Computed values

- Ru4Ni3 (space group C2/m), (001) surface, 22.8 Å film: PET-OMat-S (machine-learned potential) γ$_{surf}$ 2.46 J/m2
- Rb2NaMnO4 (space group P21/m), (010) surface, 8.9 Å film: r²SCAN+rVV10 (remark: doubtful: it includes the strain energy of another functional's geometry) γ$_{surf}$ 0.53 J/m2
- InNi$_5$(100) slab (space group Cmmm, orthorhombic), 7.3 Å thick layer: GAM (remark: doubtful: it includes the strain energy of another functional's geometry) γ$_{surf}$ 1.80 J/m2
- TaFeSr$_2$O$_6$(010) slab (space group P2$_1$/c, monoclinic), 5.6 Å thick layer: r²SCAN+rVV10 (remark: not the ground state; doubtful: it includes the strain energy of another functional's geometry) γ$_{surf}$ 1.31 J/m2
- Sc$_2$YN$_3$(100) slab (space group Cmcm, orthorhombic), 5.7 Å thick layer: r²SCAN γ$_{surf}$ 1.66 J/m2
- Cu$_2$AgPSe$_4$(100) slab (space group I$\bar{4}$2m, tetragonal), 8.6 Å thick layer: SevenNet-l3i5 (machine-learned potential) γ$_{surf}$ 0.32 J/m2
- Ni$_6$PdPt$_2$(100) slab (space group P4$_2$/mnm, tetragonal), 7.7 Å thick layer: GGA-PBEsol γ$_{surf}$ 2.57 J/m2
- O3-CoNaO$_2$(11$\bar{2}$0) slab (space group R$\bar{3}$m, rhombohedral), 5.8 Å thick layer: LDA+U (remark: doubtful: it includes the strain energy of another functional's geometry) γ$_{surf}$ 2.51 J/m2
- Zn$_2$MgTe$_3$(110) slab (space group C222$_1$, orthorhombic), 11.8 Å thick layer: r²SCAN γ$_{surf}$ 0.46 J/m2
- Y4BiTe3 (space group I4/mmm), (100) surface, 15.3 Å film: HSE12s (remark: doubtful: it includes the strain energy of another functional's geometry) γ$_{surf}$ 0.39 J/m2
- Hf2TiNbN4 (space group I-4m2), (100) surface, 11.0 Å film: r²SCAN γ$_{surf}$ 1.48 J/m2
- Mg6MnGa2 (space group P-62m), (10-10) surface, 6.9 Å film: LDA (remark: not the ground state; doubtful: it includes the strain energy of another functional's geometry) γ$_{surf}$ 0.89 J/m2
- TiKS$_2$(11$\bar{2}$0) slab (space group R3m, rhombohedral), 5.3 Å thick layer: LDA (remark: doubtful: it includes the strain energy of another functional's geometry) γ$_{surf}$ 0.61 J/m2
- wolframite-type iron(II) molybdate (space group P2/c), (110) face, 10.7 Å film: r²SCAN (remark: doubtful: it includes the strain energy of another functional's geometry) γ$_{surf}$ 1.62 J/m2
- AgW$_6$(110) slab (space group C2/m, monoclinic), 8.1 Å thick layer: EAM (force field) γ$_{surf}$ 2.76 J/m2
- Ni$_3$Ru$_5$(11$\bar{2}$0) slab (space group P$\bar{6}$m2, hexagonal), 6.6 Å thick layer: SevenNet-0 (machine-learned potential) γ$_{surf}$ 2.74 J/m2
- Ag2TeI4 (space group I4/m), (100) surface, 12.0 Å film: WC (remark: doubtful: it includes the strain energy of another functional's geometry) γ$_{surf}$ 0.27 J/m2
- Hg$_2$SeTe(110) slab (space group I$\bar{4}$2d, tetragonal), 9.0 Å thick layer: GGA-PBEsol γ$_{surf}$ 0.19 J/m2
- GdNbO4 (space group C2/c), (010) surface, 5.5 Å film: PBEsol+SOC γ$_{surf}$ 1.21 J/m2
- MoV$_8$(101) slab (space group I4/mmm, tetragonal), 8.5 Å thick layer: HSE06 (remark: doubtful: it includes the strain energy of another functional's geometry) γ$_{surf}$ 2.75 J/m2
- Heusler GaPd$_2$Sc(110) slab, 15.6 Å thick layer: r²SCAN γ$_{surf}$ 1.28 J/m2
- Ni$_4$Rh$_5$(001) slab (space group I4/mmm, tetragonal), 5.5 Å thick layer: PET-OMat-S (machine-learned potential) γ$_{surf}$ 2.24 J/m2
- Cu$_2$AgMg(100) slab (space group I4/mmm, tetragonal), 3.8 Å thick layer: EAM (force field) γ$_{surf}$ 0.86 J/m2
- SnY$_2$C(11$\bar{2}$0) slab (space group P6$_3$/mmc, hexagonal), 5.4 Å thick layer: LDA (remark: doubtful: it includes the strain energy of another functional's geometry) γ$_{surf}$ 1.39 J/m2
- W$_5$Ta$_6$Ti(001) slab (space group Immm, orthorhombic), 13.6 Å thick layer: HISS (remark: doubtful: it includes the strain energy of another functional's geometry) γ$_{surf}$ 3.34 J/m2
- CoGe(001) slab (space group Pnma, orthorhombic), 9.1 Å thick layer: HISS (remark: doubtful: it includes the strain energy of another functional's geometry) γ$_{surf}$ 2.08 J/m2
- Sn$_4$SbAs$_2$(101) slab (space group I$\bar{4}$2m, tetragonal), 5.2 Å thick layer: HSE12s (remark: doubtful: it includes the strain energy of another functional's geometry) γ$_{surf}$ 0.49 J/m2
- Ga$_2$In$_3$Te$_5$(110) slab (space group I4/mmm, tetragonal), 12.1 Å thick layer: r²SCAN γ$_{surf}$ 0.19 J/m2
- Ni$_2$VGe(010) slab (space group P2$_1$/m, monoclinic), 5.7 Å thick layer: HSE06 (remark: doubtful: it includes the strain energy of another functional's geometry) γ$_{surf}$ 1.90 J/m2
- GaCuOS(001) slab (space group P2$_1$/c, monoclinic), 8.8 Å thick layer: r²SCAN+SOC (remark: doubtful: it includes the strain energy of another functional's geometry) γ$_{surf}$ 0.72 J/m2
- ReNaF$_6$(001) slab (space group Fm$\bar{3}$m, cubic), 12.6 Å thick layer: SevenNet-0 (machine-learned potential) γ$_{surf}$ 0.12 J/m2
- TiZrSi$_4$(100) slab (space group Pmma, orthorhombic), 7.2 Å thick layer: GGA-PBEsol γ$_{surf}$ 1.79 J/m2